Simulation summary

Crystal, Symmetry, Case, Theory, Remark, Result
CH2CNCH* + O* -> CHCNCH* + OH* on Ir (111), -, -, r2SCAN+rVV10//rev-vdW-DF2, the same calculation in rev-vdW-DF2 missed its lab check, barrier height from the separately adsorbed reactants 1.23 eV
a-SiO2 (4.1 OH/nm²), -, "reaction [C4H9O3P]H* + MoOCl4 → [C4H9O3P]MoOCl3* + HCl at a full inhibitor layer of butylphosphonic acid (bound by BuPO3H2 + OH* → PC4H10O3* + H2O; 3.4 per nm²), less one molecule per cell,, 1.45 nm² cell", HSE06-D3(BJ)//r2SCAN+rVV10, "not checked against measurements; from a constrained structure, not a true saddle; one patch of a glass that a learned potential made; the products lie above the transition state; the slab has a lower form", apparent activation energy relative to the separated reactants -0.01 eV
reaction 2 Co(CO)3(NO)(g) + 1/2 Si2Cl6(g) + 13/2 H2(g) → Co2Si(s) + 6 CO(g) + 3 HCl(g) + 2 NH3(g) + 2 H2O(g), -, -, r2SCAN+rVV10//rev-vdW-DF2, "this method missed its lab check, putting depositions too far uphill", reaction energy without zero-point or thermal corrections -0.46 eV; ΔG at 200 °C with each gas at 1 bar -2.92 eV; ΔG at 300 °C with each gas at 1 bar -3.55 eV; ΔG at 400 °C with each gas at 1 bar -4.15 eV
amorphous In-Ga oxide (In:Ga = 1:5), -, "O atom (of a hydroxyl; neighbours Ga at 1.83 Å (which has 4 O), Ga at 2.07 Å (5 O); H at 0.983 Å; 0.98 Å from the defect) at interstitial H (charge +1; as a hydroxyl; nearest metals Ga at 2.3 Å, Ga at 2.6 Å, Ga at 2.6 Å, Ga at 2.7 Å and Ga at 2.9 Å)", LAK ΔSCF on r2SCAN geometries, "a learned potential made the glass; without the cell's charged background, about 0.2 eV higher per unit of positive charge", O 1s XPS binding energy shift vs. the mean over O atoms in the defect-free film 1.19 eV
3R-molybdenum disulphide, -, "fluorine atom occupying a sulfur lattice site (F_S), on the 3a site with 3 Mo neighbours at a mean 2.40 Å", G0W0 from r2SCAN + r2SCAN+rVV10 relaxation energies, a charge may not be stable; not converged with the cell's size; not checked against measurements, (0/-) charge transition level above the VBM 1.23 eV
zinc sulphide, No. 216, "slip by 1/2[1-10] on (111), in the shuffle set, under 2% tensile biaxial strain in the plane", r2SCAN, -, magnitude of the slip vector 3.888 Å
"fluorinated alpha-Al2O3(0001) with 15.3 bridging F/nm², following adsorption of 5.8 HF/nm²", -, "removal of one surface atom as H2O(g), 1.37 nm² cell", rev-vdW-DF2//r2SCAN+rVV10, "not checked against measurements; a rebuilt layer, which a real surface needn't reach; an upper bound", "minimum removal energy over the sites sampled, any ligands coming from the surface 1.50 eV"
free-standing (111) slab of polar orthorhombic (Pca21) ZrO2 with 2 cation layers, -, "polar axis c, with 1 × (F⁻ added on the positive face and O replaced by F on the negative face) per 46 Å² cell", r2SCAN+rVV10, not checked against measurements, interlayer spacing between cation layers 1 and 2 (numbered from the positively polarized surface) 2.961 Å
AlH(CH3)2 adsorbed on an aluminum-terminated γ-TiAl(110) slab, -, -, RPBE//rev-vdW-DF2, the same calculation in rev-vdW-DF2 missed its lab check, Ead (negative = bound) -0.85 eV; formation energy referenced to solid Al and gas-phase CH4 and H2 0.97 eV
H-covered Si(001)-2×1, -, "reaction SnH4(g) + H* → SnH3* + H2(g) (exchange with a surface group; the two bonds swap partners) at a surface Ge atom next to Si, 2.36 nm² cell", HSE06-D3(BJ)//r2SCAN+rVV10, not checked against measurements, "activation energy from the adsorbed state 1.82 eV; TS energy vs. separated reactants 1.46 eV; energy barrier of the reverse surface reaction, from adsorbed products 2.30 eV; max(Ej − Ei) over all states i and later states j of the reaction path, including the desorbed state 1.82 eV"
"H atom transfer from adsorbed N(CH3)3 to the Al-terminated θ-CuAl2(001) surface, leaving CH3N(CH2)CH3*", -, -, r2SCAN+rVV10//rev-vdW-DF2, the same calculation in rev-vdW-DF2 missed its lab check, transition-state energy relative to the adsorbed reactant 1.49 eV; energy of the activated complex relative to the reactant in the gas phase 0.42 eV
amorphous HfO2 with 6.7 OH per nm², -, "inhibitor layer of ethanethiol (bound by EtSH + OH* → C2H5S* + H2O), 1.19 nm² cell", optB88-vdW//r2SCAN+rVV10, r2SCAN+rVV10 missed its lab check on layers' densities and losses; one patch of a glass that a learned potential made, "saturation density of molecules, until sites are exhausted or further molecules bind over 0.5 eV more weakly than the first 4.2 molecules per nm²"
reaction Al(iPr-amd)(CH3)* → Al(CH3)* + iPr-amd* on Cu(111), -, "iPr-amd: N,N'-diisopropylacetamidinate", optB88-vdW//rev-vdW-DF2, this method puts whole depositions too far uphill, ΔE of reaction with adsorbates at infinite separation 1.17 eV
"HfO2:(Sc,F) in the polar Pca2₁ phase, 6.25% cation-site Sc and 3.12% anion-site F", -, "stress-free, one quasi-random Hf30Sc2O62F2 cell, single domain, axis 1 the long one and 3 along the polarization as counted from fluorite", r2SCAN+rVV10, not checked against measurements, 33 component of the piezoelectric stress tensor e -1.30 C/m2; 31 component of the piezoelectric stress tensor e -1.54 C/m2; 32 component of the piezoelectric stress tensor e -1.42 C/m2; 15 component of the piezoelectric stress tensor e -0.25 C/m2; 24 component of the piezoelectric stress tensor e 0.57 C/m2
a-InGaZnO (In:Ga:Zn = 1:3:2), -, "Ga atom (with a share of the trapped electrons; neighbours O at 1.83, 1.97 and 2.02 Å; nearest metal In at 2.64 Å; 2.2 Å from the defect) at an O vacancy holding one H (charge -1; as H on metal; the missing O was bonded to 1 In and 3 Ga; nearest metals Ga at 1.8 Å, Ga at 2.2 Å, In at 2.2 Å, Ga at 2.4 Å and Ga at 3.0 Å)", LAK ΔSCF on r2SCAN geometries, "not checked against measurements; a learned potential made the glass; metals trap two of the electrons, and in HSE06 such forms are almost never as stable as charge +1; includes a lasting rearrangement of the glass; without the cell's charged background, about 0.2 eV higher per unit of positive charge", Ga 2p XPS binding energy shift vs. the mean over Ga atoms in the defect-free film -0.42 eV
gallium phosphide, No. 216, "intrinsic stacking fault on (111), with 10×10²⁰ free holes per cm³", r2SCAN, not checked against measurements, fault energy per unit area 43.8 mJ/m²